crystal, space group, system, functional, remark, result
SnYZn, P6_3/mmc, "La substitutional on Y (LaY) (next to 6 Zn), substituted fraction x = 1/12", PBEsol, -, electronic DOS in a window of about ±0.4 eV centered on the Fermi energy 0.213 states/eV per atom
N4ZnZr8, P-1, "neutral N-site vacancy (VN), 26-atom supercell", PBEsol, doubtful: it relaxed to a cell whose proportions differ from the given one's by over 8%, electronic DOS in a window of about ±0.4 eV centered on the Fermi energy 0.686 states/eV per atom
cubic perovskite thallium manganese trichloride, -, "neutral Li interstitial defect (Li_i), 30-atom supercell", PBEsol+DMFT, -, highest long-lived on-site d-electron moment in the paramagnetic (PM) phase 4.855 μB; largest instantaneous d-shell moment m_inst 4.869 μB
(010)-oriented As4Sc5Se surface, Immm, 10.8 Å thick layer, BEEF-vdW, -, WF 4.01 eV
At2Cd, R-3m, "2D sheet, 1L nanosheet", r2SCAN+rVV10, -, mh* (harmonic average over directions) 0.580 m₀
CrPt3Si4Y2, P-4m2, "neutral Y antisite on the Pt site (YPt) (4-fold site), supercell size: 30 atoms, reference: pure elements", r2SCAN, -, defect formation enthalpy ΔHf 3.51 eV
AlBIn2Sb4, Pmm2, "Ga substitutional on B (GaB), substituted fraction x = 1/4", mBEEF, -, calculated E_LUMO − E_HOMO 0.121 eV
Sc4Ir3, R-3m, "(0001) surface, 14.6 Å film", HSE12s, doubtful: it includes the strain energy of another functional's geometry, surface energy 1.14 J/m^2